| formula | space group | case | method | remark | surface energy γ relative to the bulk crystal and gas-phase H2 [J/m²] |
|---|---|---|---|---|---|
| ordered Sn0.5Ge0.5 | No. 166 | (0001) surface, H-terminated 21.2 Å slab | LDA | doubtful: it includes the strain energy of another functional's geometry | 0.415 |
| zinc-blende Si0.5Ge0.5 | - | (110) surface, H-terminated 15.7 Å slab | r²SCAN | - | 0.231 |
| Ge5Sn | No. 119 | (100) surface, H-terminated 6.2 Å slab | GGA-PBEsol | - | 0.376 |
| 4H-Ge | - | (0001) surface, H-terminated 6.6 Å slab | PET-MAD-S 1.6 (machine-learned potential) | - | 0.338 |
| Sn2GeSi | R3m | (11-20) surface, 8.7 Å film, hydrogen-capped | GGA-PBE | - | 0.344 |
| ordered Sn0.25Si0.25Ge0.5 | No. 156 | (11-20) surface, H-terminated 8.2 Å slab | r²SCAN | doubtful: it includes the strain energy of another functional's geometry | 0.279 |
| diamond cubic Si | Fd-3m | (111) surface, 15.7 Å film, hydrogen-capped | rSCAN | doubtful: it includes the strain energy of another functional's geometry | 0.100 |
| Si3GeSn2 | P3m1 | (11-20) surface, 4.1 Å film, hydrogen-capped | PET-OMAD-S (machine-learned potential) | - | 0.154 |
| ordered Sn0.25Si0.75 | No. 42 | (010) surface, H-terminated 19.2 Å slab | GGA-PBEsol | - | 0.313 |
| SnSi2Ge3 | No. 44 | (010) surface, H-terminated 18.2 Å slab | LAK | doubtful: it includes the strain energy of another functional's geometry | 0.151 |
| GeSi5 | No. 119 | (100) surface, H-terminated 3.9 Å slab | PET-OMat-S (machine-learned potential) | - | 0.100 |
| 3C-SiC | No. 216 | (110) surface, H-terminated 9.3 Å slab | SevenNet-l3i5 (machine-learned potential) | - | -0.167 |